Calculated properties

Crystal; Space group; Method; Remark; Theoretical E_gap [eV]
tetragonal AmO₂ (americium oxide); I4₁/amd; PBEsol+SOC; doubtful; 0.00